Crystal & Symmetry & Case & Method & Remark & Result \\
\hline
N$_2$ on the mixed aluminum/iridium-terminated IrAl (110) surface & - & - & detailed balance with unit sticking on optB88-vdW//rev-vdW-DF2 & the same calculation in rev-vdW-DF2 missed its lab check on binding energies & log10 of the desorption rate constant in s⁻¹ (200 °C) 10.3; log10 of the desorption rate constant in s⁻¹ (300 °C) 11.1; log10 of the desorption rate constant in s⁻¹ (400 °C) 11.7 \\
SiC & P63mc & slip by 1/3[2-1-10] on (0001), 4H polytype, in the shuffle set, under 2% tensile biaxial strain in the plane & PBEsol on r2SCAN geometries & not checked against measurements & unstable stacking fault energy (also relaxed sideways) 3658 mJ/m² \\
an adlayer of Cp on Al-terminated Al3Ti(110) & - & 1.4 nm² cell & rev-vdW-DF2 & the surface itself rearranges; a forced packing, past saturation & work function (6.4 per nm²) 4.10 eV \\
a-InGaZnO (In:Ga:Zn = 1:1:2) & - & Zn atom (bonded to 4 O; to 5 O without the defect; 2.50 Å from the defect) at an O vacancy (charge +2; the missing O was bonded to 2 Ga and 1 Zn; nearest metals Zn at 1.9 Å, Ga at 2.2 Å, Zn at 2.5 Å, Zn at 2.6 Å and Ga at 2.9 Å) & LAK on r2SCAN geometries & such values missed their lab check; a learned potential made the glass; includes a lasting rearrangement of the glass & quadrupole coupling C_Q of ⁶⁷Zn 36.1 MHz \\
free pair of neutral titanium and strontium atoms & - & head-on approach along the lowest potential curve found, at the stated c.m. energy & scalar-relativistic LDA & not checked against measurements & distance of closest approach (at 1 eV) 1.978 Å; distance of closest approach (at 3 eV) 1.817 Å; distance of closest approach (at 10 eV) 1.578 Å; distance of closest approach (at 30 eV) 1.334 Å; distance of closest approach (at 100 eV) 1.053 Å; distance of closest approach (at 300 eV) 0.810 Å \\
monoclinic (P21/c) ZrO2 with N on 3.12% of the anion sites and compensating vacancies on 1.56% of the O sites & - & clamped to the polar phase's (001) plane at 0% biaxial strain, in its own lowest orientation, Zr32O61N2 cell & r2SCAN+rVV10 & - & mean Born effective charge of Zr 5.27 e; mean Born effective charge of N -3.22 e; mean Born effective charge of O -2.66 e \\
amorphous HfO2 on monolayer MoS2 & - & model's 2 O atoms bonded to three Hf and one H in the amorphous HfO2 in a stack & PBEsol on HSE06+D3(BJ) geometries & atoms' shifts narrowly missed their lab check; one small model of the interface & mean initial-state O 1s binding-energy shift (relative to the mean line inside the amorphous HfO2) 0.80 eV; lowest initial-state O 1s binding-energy shift (relative to the mean line inside the amorphous HfO2) 0.52 eV; highest initial-state O 1s binding-energy shift (relative to the mean line inside the amorphous HfO2) 1.08 eV \\
Si(100)-(2×1) with H-Si-Si-H surface dimers (one H per dimer atom) & - & reaction Si-H* + Ru(cymene)(chd) → Si-Ru(chd)(cymene·H)* (Ru(cymene)(chd) = (1,3-cyclohexadiene)(p-cymene)ruthenium), at a gas pressure of 10 Pa, in a 1.18 nm² simulation cell & transition-state theory on rev-vdW-DF2//r2SCAN+rVV10 & this method missed its lab check on sticking probabilities; a higher saddle may lie on the way; a lower path may exist; crowded by its periodic images; with estimated vibrations & log10 of the rate constant of the reaction from the adsorbed state in s⁻¹ (250 °C) 3.6 \\
GaAs & - & hydrogen in an interstitial position, charge 0, spin 1/2, about C3v symmetry, nucleus: As with 1 H at 1.71 Å and 3 Ga at 2.42 Å, with the most spin & HSE06 & this charge is never the stable one & quadrupole coupling eQVzz/h of ⁷⁵As 67.5 MHz; field-gradient asymmetry η 0.00; net spin on the atom (in its Voronoi cell) 0.347 electrons; net s spin on the atom (in its PAW sphere) 0.013 electrons; net p spin on the atom (in its PAW sphere) 0.196 electrons; net d spin on the atom (in its PAW sphere) 0.001 electrons \\
aqueous cleavage of the Ga-O bond of [Ga(OH)3-OSi(OH)3]⁻ (a cluster model of a silicate of Ga) by H2O2 (keeping its O-O bond) & - & explicit solvation by 3 further H2O, 1 mol dm⁻³ etchant, mechanism in which the metal first coordinates the new ligand & ωB97M-V/SMD//B3LYP-D4 & this method missed its lab check; includes the metal's uptake of water; the metal may hold too few waters; forms with a further bridge, which can be much lower, were left out & electronic energy of the product complex relative to the separated reactants -44.8 kJ/mol \\
gas-phase dissociative ionization e⁻ + SiCp → Si⁺ + Cp + 2 e⁻ & - & - & PBE0-D3(BJ)//ωB97X-D3(BJ) & not checked against measurements & thermochemical threshold energy at 0 K 11.35 eV \\
fluorine-modified amorphous HfO$_2$ (bare starting surface, 10.0 substitutions/nm², each replacing one O with 2 F) & - & surface unit cell of 1.20 nm² & RPBE//r2SCAN+rVV10 & a rebuilt layer, which a real surface needn't reach; one patch of a glass that a learned potential made; the slab may be too thin & shift of the vacuum level from the unmodified surface (against the potential deep in the slab) 1.77 eV \\
first intermediate in the aqueous cleavage of the Si-O bond of SiF3-OSO2OH (a cluster model of SiO2 in sulfuric acid) by water (helped by H3PO4) & - & 3 further explicit waters, etchant at 1 mol/L, associative path; at this point: adduct & ωB97M-V/SMD//B3LYP-D4 & - & Si-O Wiberg bond order (bond to the leaving group) 0.65; intrinsic atomic orbital charge on the central Si 2.05 e; intrinsic atomic orbital charge on the leaving O -0.96 e \\
a-InGaZnO$_4$ at a low density of 5.24 g/cm³ & - & O atom (bonded to 1 In and 2 Ga; 3.04 Å from the defect) at an O vacancy (charge +2; the missing O was bonded to 1 In and 2 Ga; nearest metals Ga at 1.9 Å, Ga at 2.0 Å, In at 2.6 Å, In at 3.0 Å and Zn at 3.5 Å) & LAK on r2SCAN geometries & such values missed their lab check; a learned potential made the glass & quadrupole coupling C_Q of ¹⁷O 5.66 MHz \\
the gas-phase dissociative electron attachment e⁻ + Si(allyl)F3 → SiF3⁻ + allyl & - & - & ωB97M-V//ωB97X-D3(BJ) & not checked against measurements & thermochemical threshold energy at 0 K 1.13 eV \\
H$_2$O on clean Cu(111) & - & molecular adsorbate, areal density 1.14 nm⁻² & r2SCAN+rVV10 & this method missed its lab check & adsorption energy (negative if bound) -0.43 eV \\